r2SCAN run on Pt2CdGa2 (P-3m1) finished: average volume per atom = 17.6 Å³ per atom
r2SCAN+D3(BJ)-ATM run on Be3Zn2S5 (R3m) finished: CBM effective mass = 0.40 m_e
TPSS run on Ga2BAs3 (Imm2) finished: calculated Eg (direct) = 0.896 eV
LDA run on F₆FeW (Fm3̄m) finished: maximum site-projected spin moment = 3.560 μ_B
r2SCAN run on O₈Sn₃V (Immm) finished: formation energy = -2.03 eV atom⁻¹
MS-B86bl run on Be4IrGa (F-43m) finished: average volume per atom = 9.6 Å³ per atom
PBEsol+DMFT run on AlFeHfMo (P4mm) finished: largest long-lived d-shell local moment in the paramagnetic state = 0.922 μ_B, instantaneous d-shell moment (maximum over sites) = 1.925 μ_B, mass enhancement m*/m = 1.883
PBEsol+D3(BJ) run on BrCl₅GaGeRb (P1) (remark: doubtful: it includes the strain energy of another functional's geometry) finished: ΔE_mix vs. P312 RbGaGeBr₆ and P312 RbGaGeCl₆ = -2.690 meV/atom
r2SCAN run on CdCu₂GeSSe₃ (Cm), at 2 GPa finished: longest S bond length in the first coordination shell = 2.545 Å, volume change = -2.769 %
PBEsol run on CN₃Nb₂W₂ (Pmm2) finished: average volume per atom = 10.5 Å³ per atom
HLE17 run on AtO₂V (Cmcm) finished: magnetic moment = 0.25 μB/atom
HSE06 run on C₂Hf₃N₂Ta (P4/mmm) finished: calculated E_gap = 0.00 eV